DFT results

Formula  Symmetry  Theory  Result
Co4Ir3  R-3m  SevenNet-l3i5 (machine-learned potential)  VRH shear modulus G 125.9 GPa; E_VRH 328.8 GPa; elastic stiffness constant C11 567.7 GPa; elastic stiffness constant C12 268.5 GPa; elastic stiffness constant C13 125.4 GPa; elastic stiffness constant C33 432.5 GPa
Al2Au6Ni5Pd3  C2  EAM (force field)  VRH shear modulus G 40.03 GPa; E_VRH 109.9 GPa; highest Γ-point phonon frequency of the simulation cell 280.4 cm⁻¹; excess enthalpy over a mechanical mixture of I4/mmm Pd4Au3Al and I4/mmm Ni4Au3Al 6.967 meV atom⁻¹; Poisson's ratio from the Hill-averaged bulk and shear moduli 0.372; v_L (polycrystal) 3.901 km s⁻¹
CaAu2AgZn2  P-3m1  PET-OMAD-S (machine-learned potential)  VRH shear modulus G 27.15 GPa; E_VRH 72.34 GPa; elastic stiffness constant C11 147.6 GPa; elastic stiffness constant C12 85.77 GPa; elastic stiffness constant C13 49.80 GPa; elastic stiffness constant C33 65.12 GPa
CaGa6Ni3Pd  Amm2  PET-OMat-S (machine-learned potential)  VRH shear modulus G 32.72 GPa; E_VRH 88.63 GPa; highest Γ-point phonon frequency of the simulation cell 224.6 cm⁻¹; excess enthalpy over a mechanical mixture of P-6m2 CaPd4Ga6 and P-6m2 CaNi4Ga6 -1.110 meV atom⁻¹; Poisson's ratio from the Hill-averaged bulk and shear moduli 0.354; v_L (polycrystal) 4.518 km s⁻¹